{"compound": "zinc(II) oxide (ZnO)", "system": "Co dopant on a Zn site, charge +1, spin 2, about Cs symmetry, nucleus: Zn with 4 O at 1.96 to 2.02 Å, 3.24 Å from the atom with the most spin", "method": "PBEsol on HSE06 geometries", "remark": "not a gapped ground state in this method", "quadrupole coupling eQVzz/h of ⁶⁷Zn [MHz]": 10.9, "net spin on the atom (in its Voronoi cell) [electrons]": 0.011}